Computed values

1. Pd₆HfSc in P4/mmm: r2SCAN meta-GGA a-axis lattice constant 3.972 Å, c 7.966 Å
2. Be₄SeTe₃ in P4̄m2: r2SCAN meta-GGA a-axis lattice constant 3.920 Å, c 11.05 Å
3. strontium metasilicate in Pm3̄m, substitutional Er on the Sr site (Er_{Sr}), doped with 12.5% erbium: DFT (PBEsol) a-axis lattice constant 3.656 Å, ⟨d⟩ from the doped site to its 12 NNs 2.551 Å, volume change per atom 0.335 %
4. GaCoFeRu in F4̄3m, substitutional Zn on the Co site (Zn_{Co}), doped with 25% zinc: r2SCAN meta-GGA a-axis lattice constant 5.880 Å, ⟨d⟩ from the doped site to its 8 NNs 2.599 Å, volume change per atom 1.733 %
5. NiPd₅ in P4/mmm: r2SCAN meta-GGA a-axis lattice constant 2.756 Å, c 11.30 Å, crystal density 11.44 g/cm^3, average nearest-neighbor distance ⟨dNN⟩ 2.663 Å, min. internuclear distance 2.570 Å
6. Sc₂Y₂O in P4/mmm, substitutional Lu on the Sc site (Lu_{Sc}) (12-fold site), on 1 of 12 sublattice sites: r2SCAN meta-GGA a-axis lattice constant 5.109 Å, c 4.221 Å, ⟨d⟩ from the doped site to its 12 NNs 3.429 Å, volume change per atom 0.555 %
7. HgTlAsS₃ in Cmce, substitutional Cd on the Tl site (Cd_{Tl}), doped with 12.5% cadmium: r2SCAN meta-GGA a-axis lattice constant 8.449 Å, unit-cell parameter b 8.965 Å, c 16.48 Å, ⟨d⟩ from the doped site to its 9 NNs 3.164 Å, volume change per atom -0.685 %
8. cotunnite hafnium dioxide, substitutional Co on the Hf site (Co_{Hf}), doped with 12.5% cobalt: r2SCAN meta-GGA a-axis lattice constant 5.545 Å, unit-cell parameter b 3.325 Å, c 6.404 Å, ⟨d⟩ from the doped site to its 9 NNs 2.298 Å, volume change per atom -0.748 %